PBEsol on r2SCAN+rVV10 geometries gives an unsupported 6-cation-layer (001) slab cleaved from ferroelectric o-Hf0.5Zr0.5O2 (Pca21) (polar axis c, Hf and Zr in alternate planes, at -3% biaxial strain, with 1 × (OH⁻ added on the positive face and H⁺ added on the negative face) per 25 Å² cell) (remark: not checked against measurements; sensitive to the arrangement of H) a vacuum level offset ΔE_vac (positive polar face minus negative polar face) of -0.62 eV.